AgNbF6 [Fm-3m] by r²SCAN → compression modulus 31 GPa
monoclinic B1 Co2 Mn1 [Cm, No. 8] by r²SCAN → compression modulus 185 GPa
orthorhombic Al2 Fe3 Si4 [Cmcm, No. 63] by r²SCAN → compression modulus 191 GPa
trigonal Be2 Mg1 N2 [P-3m1, No. 164] by r²SCAN → compression modulus 198 GPa